- MnIn (space group P6/mmm), uniaxial strain ε = -1% along [11-20]: DFT (LDA) density of states within about 0.2 eV of the Fermi level 1.205 states/eV per atom, spin polarisation near the Fermi level -59.10 %, largest spin moment on one atom 3.181 μB
- SrAg2SeTe (space group P3m1): DFT-PBEsol energy of formation -0.77 eV per atom
- ε-tricobalt nitride, (11-20) biaxial strain, ε = -1.5%: DFT-HSE06 computed band gap 0.00 eV
- Cu$_{2}$SiO$_{3}$ (space group Cmc2$_{1}$): DFT-PBEsol computed band gap 1.36 eV